Simulation summary

We ran r2SCAN + SOC on tetragonal Fe2B (I4/mcm) and found that its mL(Fe) with spins along the c direction is 0.062 μ_B, its mL(B) with spins along the c direction is -0.002 μ_B and its B orbital magnetic moment (spin quantization axis along a) is -0.002 μ_B.

When Ag2TiV2S6 (C2/m, no. 12) is calculated with r2SCAN + SOC, the Ti orbital moment for magnetization along [302] is -0.003 μ_B and the V orbital moment for magnetization along [302] is -0.023 μ_B.

When Y2Co2Zn3 (C2/m) is calculated with r2SCAN + SOC, the mL(Y) with the spin axis along [1 0 −0.89] is -0.008 μ_B, the mL(Co) with the spin axis along [1 0 −0.89] is 0.073 μ_B and the Y orbital moment for magnetization along the b axis is -0.006 μ_B.

We ran r2SCAN + SOC on FeCo2Ni5 (Pbam) and found that its Fe orbital magnetic moment (spin quantization axis along a) is 0.049 μ_B and its mL(Fe) with spins along the c direction is 0.045 μ_B.